Computed values

formula & space group & case & theory & result \\
\hline
La2CuTiS5 & Cmc21 & at 300 K & r²SCAN & frequency at 50% cumulative lattice thermal conductivity 44 cm^-1; frequency at 90% cumulative lattice thermal conductivity 107 cm^-1 \\
SrAg$_{2}$Te$_{2}$ & P$\bar{3}$m1, No. 164 & electron transport & HSE06 with spin–orbit coupling & thermoelectric power (TEP) at 900 K with doping of 1e+18 per cubic centimetre -396 uV/K; thermoelectric power (TEP) at 900 K with doping of 1e+19 per cubic centimetre -209 uV/K; thermoelectric power (TEP) at 900 K with doping of 1e+20 per cubic centimetre -87 uV/K \\
YNi2Al3 & P6/mmm & - & r²SCAN & root-mean-square displacement of Y along one axis at 0 K 0.039 Å; root-mean-square displacement of Ni along one axis at 0 K 0.042 Å; root-mean-square displacement of Al along one axis at 0 K 0.050 Å \\
OsAl$_{2}$ & I4/mmm, No. 139 & - & r²SCAN & highest polar longitudinal optical phonon frequency 371 cm^-1 \\
AgIn$_{2}$AsSe$_{2}$ & I$\bar{4}$m2, No. 119 & - & r2SCAN+rVV10 & mean Ag on-site force constant 50 N/m; mean In on-site force constant 131 N/m; mean As on-site force constant 160 N/m; mean Se on-site force constant 115 N/m \\
Zr$_{2}$NiAs$_{2}$ & P6$_{3}$/mmc, No. 194 & electron transport & HSE06 with spin–orbit coupling & thermoelectric power (TEP) at 600 K with doping of 1e+18 per cubic centimetre -25 uV/K; thermoelectric power (TEP) at 600 K with doping of 1e+19 per cubic centimetre -25 uV/K; thermoelectric power (TEP) at 600 K with doping of 1e+20 per cubic centimetre -26 uV/K; thermoelectric power (TEP) at 600 K with doping of 1e+21 per cubic centimetre -33 uV/K \\
Ba$_{4}$CaF$_{10}$ & I4/m, No. 87 & evaluated at temperature T = 300 K & r²SCAN & frequency at 50% cumulative lattice thermal conductivity 42 cm^-1; frequency at 90% cumulative lattice thermal conductivity 100 cm^-1 \\
BaAgScSe$_{3}$ & P2$_{1}$/m, No. 11 & evaluated at temperature T = 300 K & r2SCAN+rVV10 & 3rd-order/2nd-order force ratio in percent for thermal displacements with classical statistics 20; four-phonon percentage of the total scattering rate of heat-carrying phonons 10; wave-like tunneling share of κ$_{L}$ in percent 11 \\